DFT results

Within DD-PBE0 on HSE06 geometries, chromium substituting for hafnium in ordered Hf0.5Zr0.5O2 [Pc] (polar orthorhombic phase, Hf and Zr in alternate (001) planes, charge +1, spin 1/2, about C1 symmetry, nucleus: Zr with 7 O at 2.03 to 2.30 Å, 3.33 Å from the atom with the most spin) (remark: hardly checked against measurements for such a metal; may be spin-contaminated; the isotropic part lacks core polarization) is found to have a ⁹¹Zr dipolar hyperfine term T (A∥ = a_iso + 2T) of -1.36 MHz.

Sc on Zr's site next to interstitial H in monoclinic ZrO2 [P21/c] (charge -1, spin 1/2, about C1 symmetry, nucleus: Zr with 7 O at 2.09 to 2.26 Å, 3.35 Å from the atom with the most spin) was studied in DD-PBE0 on HSE06 geometries (remark: hardly checked against measurements for such a metal; this charge is never the stable one; the orbital term is left out, and may be large; the isotropic part lacks core polarization), where its ⁹¹Zr dipolar hyperfine term T (A∥ = a_iso + 2T) equals -5.48 MHz.